Calculated properties

binary-encounter-Bethe (BEB) theory on G0W0 levels//ωB97X-D3(BJ) predicts that gaseous Rh(chd) (name: (1,3-cyclohexadiene)rhodium) (remark: not checked against measurements) has a σ_ion (total, electron impact, 50 eV) of 24.6 Å², a σ_ion (total, electron impact, 70 eV) of 25.4 Å², a σ_ion (total, electron impact, 100 eV) of 24.4 Å², a σ_ion (total, electron impact, 200 eV) of 19.2 Å², a σ_ion (total, electron impact, 500 eV) of 11.2 Å² and a σ_ion (total, electron impact, 1000 eV) of 6.80 Å². binary-encounter-Bethe (BEB) theory on G0W0 levels//ωB97X-D3(BJ) predicts that gaseous RhCp(PH3) (name: (cyclopentadienyl)(phosphine)rhodium) (remark: not checked against measurements; a ground state's spin is unsure) has a σ_ion (total, electron impact, 50 eV) of 25.0 Å², a σ_ion (total, electron impact, 70 eV) of 25.8 Å², a σ_ion (total, electron impact, 100 eV) of 24.7 Å², a σ_ion (total, electron impact, 200 eV) of 19.3 Å², a σ_ion (total, electron impact, 500 eV) of 11.2 Å² and a σ_ion (total, electron impact, 1000 eV) of 6.78 Å². binary-encounter-Bethe (BEB) theory on G0W0 levels//ωB97X-D3(BJ) predicts that gaseous HfMeF2 (name: difluoro(methyl)hafnium) (remark: not checked against measurements) has a σ_ion (total, electron impact, 50 eV) of 9.23 Å², a σ_ion (total, electron impact, 70 eV) of 10.0 Å², a σ_ion (total, electron impact, 100 eV) of 10.0 Å², a σ_ion (total, electron impact, 200 eV) of 8.35 Å², a σ_ion (total, electron impact, 500 eV) of 5.15 Å² and a σ_ion (total, electron impact, 1000 eV) of 3.19 Å². binary-encounter-Bethe (BEB) theory on G0W0 levels//ωB97X-D3(BJ) gives gaseous AlCpCl (name: chloro(cyclopentadienyl)aluminium) (remark: not checked against measurements) a σ_ion (total, electron impact, 50 eV) of 18.0 Å², a σ_ion (total, electron impact, 70 eV) of 18.5 Å², a σ_ion (total, electron impact, 100 eV) of 17.6 Å², a σ_ion (total, electron impact, 200 eV) of 13.5 Å², a σ_ion (total, electron impact, 500 eV) of 7.71 Å² and a σ_ion (total, electron impact, 1000 eV) of 4.62 Å².